DFT results

Compound	System	Theory	Remark	Binding energy of the Ru 3d5/2 photoemission line (zero at the Fermi level, calibrated using one measured line) [eV]	Ru 3d5/2 binding energy shift relative to the substrate peak [eV]
0.25 ML O(hcp)/Ru(0001)-(2×2)	surface Ru atom (bonded to H and 9 Ru, and to Ge of the adsorbate; 1.2 Å below the adsorbate-free surface's top heavy atom) beside reacted GeH4 (split into GeH3 (on Ru) and H (on Ru)), surface coverage 0.99 nm⁻²	RPBE ΔSCF on r2SCAN+rVV10 geometries	its lab check passed, but had no case like this; other products may be lower	279.69	-0.30